Simulation summary

[DFT (r2SCAN)] CrRbP2O5S2 (space group C2): 300 K effective density of valence-band states NV = 3.3e+20 per cm³, energy separation to the next valence band of the same spin = 0.05 eV, ΔE to VB top of opposite spin = 0.58 eV
[DFT (r2SCAN)] Y2UPuO8 (space group Pmmm): 300 K effective density of valence-band states NV = 3.6e+20 per cm³, energy separation to the next valence band of the same spin = 0.01 eV, ΔE to VB top of opposite spin = 0.98 eV